With r2SCAN, from the optical spectrum, we obtain for La2ZnBi4 [P-4m2] a ħω_p (Drude) of 4.67 eV.